Calculated properties

| formula | space group | method | result |
|---|---|---|---|
| PbZnF6 | R-3 | r²SCAN | mean vibrational wavenumber of the Pb sublattice 139 1/cm; mean vibrational wavenumber of the Zn sublattice 189 1/cm; mean vibrational wavenumber of the F sublattice 278 1/cm |
| NiRhTaO6 | P4_2nm | r²SCAN+U | mean vibrational wavenumber of the Ni sublattice 233 1/cm; mean vibrational wavenumber of the Rh sublattice 271 1/cm; mean vibrational wavenumber of the Ta sublattice 135 1/cm; mean vibrational wavenumber of the O sublattice 454 1/cm |
| Rb2KH3 | Immm | r²SCAN+rVV10 | mean vibrational wavenumber of the Rb sublattice 66 1/cm; mean vibrational wavenumber of the K sublattice 98 1/cm; mean vibrational wavenumber of the H sublattice 590 1/cm |
| Al5C3N | P6_3/mmc | r²SCAN | mean vibrational wavenumber of the Al sublattice 372 1/cm; mean vibrational wavenumber of the C sublattice 625 1/cm; mean vibrational wavenumber of the N sublattice 593 1/cm |
| Ti5Al2C3 MAX phase | - | r²SCAN | mean vibrational wavenumber of the Ti sublattice 295 1/cm; mean vibrational wavenumber of the Al sublattice 222 1/cm; mean vibrational wavenumber of the C sublattice 606 1/cm |
| BaSr4Au2O8 | I4/mmm | r²SCAN | mean vibrational wavenumber of the Ba sublattice 108 1/cm; mean vibrational wavenumber of the Sr sublattice 135 1/cm; mean vibrational wavenumber of the Au sublattice 148 1/cm; mean vibrational wavenumber of the O sublattice 375 1/cm |
| Cu3Cr8SnS16 | R3m | r²SCAN | mean vibrational wavenumber of the Cu sublattice 133 1/cm; mean vibrational wavenumber of the Cr sublattice 229 1/cm; mean vibrational wavenumber of the Sn sublattice 147 1/cm; mean vibrational wavenumber of the S sublattice 272 1/cm |
| NaLa2OsO6 | P21/c | r²SCAN | mean vibrational wavenumber of the Na sublattice 254 1/cm; mean vibrational wavenumber of the La sublattice 126 1/cm; mean vibrational wavenumber of the Os sublattice 189 1/cm; mean vibrational wavenumber of the O sublattice 399 1/cm |
| Cs2Cu3TiF12 | P2_1/c | r²SCAN | mean vibrational wavenumber of the Cs sublattice 50 1/cm; mean vibrational wavenumber of the Cu sublattice 215 1/cm; mean vibrational wavenumber of the Ti sublattice 360 1/cm; mean vibrational wavenumber of the F sublattice 281 1/cm |
| Y6UO12 | R-3 | r²SCAN | mean vibrational wavenumber of the Y sublattice 191 1/cm; mean vibrational wavenumber of the U sublattice 172 1/cm; mean vibrational wavenumber of the O sublattice 399 1/cm |
| Ba2ZrF8 | Pnma | r²SCAN | mean vibrational wavenumber of the Ba sublattice 99 1/cm; mean vibrational wavenumber of the Zr sublattice 253 1/cm; mean vibrational wavenumber of the F sublattice 281 1/cm |
| alpha-Hg2MoO4 | C2/c | r²SCAN+rVV10 | mean vibrational wavenumber of the Hg sublattice 83 1/cm; mean vibrational wavenumber of the Mo sublattice 277 1/cm; mean vibrational wavenumber of the O sublattice 424 1/cm |
| RbDy2Cl7 | Pnma | r²SCAN+rVV10 | mean vibrational wavenumber of the Rb sublattice 60 1/cm; mean vibrational wavenumber of the Dy sublattice 112 1/cm; mean vibrational wavenumber of the Cl sublattice 174 1/cm |
| Cu2NiSiS4 | Fmm2 | r²SCAN | mean vibrational wavenumber of the Cu sublattice 128 1/cm; mean vibrational wavenumber of the Ni sublattice 160 1/cm; mean vibrational wavenumber of the Si sublattice 368 1/cm; mean vibrational wavenumber of the S sublattice 286 1/cm |
| K4MnMo4O15 | P-3 | r²SCAN+U | mean vibrational wavenumber of the K sublattice 125 1/cm; mean vibrational wavenumber of the Mn sublattice 187 1/cm; mean vibrational wavenumber of the Mo sublattice 286 1/cm; mean vibrational wavenumber of the O sublattice 427 1/cm |
| IrSF | R3m | r²SCAN+rVV10 | mean vibrational wavenumber of the Ir sublattice 154 1/cm; mean vibrational wavenumber of the S sublattice 384 1/cm; mean vibrational wavenumber of the F sublattice 258 1/cm |
| ErBi2O4I | P4/mmm | r²SCAN | mean vibrational wavenumber of the Er sublattice 121 1/cm; mean vibrational wavenumber of the Bi sublattice 113 1/cm; mean vibrational wavenumber of the O sublattice 387 1/cm; mean vibrational wavenumber of the I sublattice 74 1/cm |
| Nb5Ga4 | P6_3/mcm | r²SCAN | mean vibrational wavenumber of the Nb sublattice 176 1/cm; mean vibrational wavenumber of the Ga sublattice 189 1/cm |
| MgGa2Te4 | R-3m | r²SCAN+rVV10 | mean phonon frequency 133 1/cm; Debye temperature ΘD based on the mean phonon frequency ⟨ω⟩ 255 K; largest phonon band gap 7 1/cm; zero-point vibrational energy (ZPVE) 24.7 meV per atom; constant-volume specific heat (Cv, 298 K) 0.248 J/(g K) |
| BiS2 | C2/m | r²SCAN+rVV10 | mean vibrational wavenumber of the Bi sublattice 73 1/cm; mean vibrational wavenumber of the S sublattice 224 1/cm |
| Ni21InB20 | Pm-3m | r²SCAN | mean vibrational wavenumber of the Ni sublattice 197 1/cm; mean vibrational wavenumber of the In sublattice 78 1/cm; mean vibrational wavenumber of the B sublattice 593 1/cm |
| Ag3TaTe2Se2 | Cmm2 | r²SCAN+rVV10 | mean vibrational wavenumber of the Ag sublattice 94 1/cm; mean vibrational wavenumber of the Ta sublattice 142 1/cm; mean vibrational wavenumber of the Te sublattice 117 1/cm; mean vibrational wavenumber of the Se sublattice 160 1/cm |
| In3O3(PO4) | R3m | r²SCAN | mean vibrational wavenumber of the In sublattice 168 1/cm; mean vibrational wavenumber of the P sublattice 626 1/cm; mean vibrational wavenumber of the O sublattice 471 1/cm |
| Eu2SiO3Cl2 | I4/m | r²SCAN | mean vibrational wavenumber of the Eu sublattice 93 1/cm; mean vibrational wavenumber of the Si sublattice 589 1/cm; mean vibrational wavenumber of the O sublattice 479 1/cm; mean vibrational wavenumber of the Cl sublattice 146 1/cm |